Calculated properties

Q: What does DD-r2SCAN give for the O-Al pair (O_i–Al_Si) in 4H-silicon carbide [P6_3mc, no. 186] (lowest-energy configuration for each charge state) (remark: not checked against measurements)?
A: The Ω_rel at q = 0 is 13.0 Å3, the biaxial strain coefficient of the formation energy, (001) plane, tensile strain positive, charge state q = 0 is -299 meV/%, the strain sensitivity of the defect formation energy under [100] uniaxial tensile stress, signed minimum over orientations (q = 0) is -145 meV/% and the strain derivative of the defect formation energy for uniaxial stress along [100] (tensile strain positive), charge state 0, maximum over defect orientations is -68 meV/%.